DFT results

When the reaction O-H* + HfCp(NMe2)3 → O-Hf(C5H5)(NMe2)2* + HNMe2 (HfCp(NMe2)3 = (cyclopentadienyl)tris(dimethylamido)hafnium) at a full inhibitor layer of (dimethylamino)trimethylsilane (bound by SiMe3(NMe2) + H* → SiC3H9* + C2H7N; 2.8 per nm²), less one molecule per cell, on amorphous SiO2 with 4.1 OH per nm² (1.45 nm² cell, gas at 10 Pa) is calculated with transition-state theory on rev-vdW-DF2//r2SCAN+rVV10 (remark: not checked against measurements; one patch of a glass that a learned potential made; the slab has a lower form; with estimated vibrations), the log10 of the site-normalized net reaction rate in s⁻¹ at 150 °C, with competing channels neglected is 1.0, the log10 of the site-normalized net reaction rate in s⁻¹ at 250 °C, with competing channels neglected is 0.1 and the log10 of the site-normalized net reaction rate in s⁻¹ at 350 °C, with competing channels neglected is -0.5.